Simulation summary

With GGA-PBEsol, we obtain for Sn15GaAg4Au4 in P1 a DOS near EF (about ±0.4 eV) of 0.441 states/eV per atom.

Calculations on germanium-site bismuth in PtSnGe in F-43m (1-in-8 replacement) with rev-vdW-DF2 yield a DOS near EF (about ±0.4 eV) of 0.453 states/eV per atom.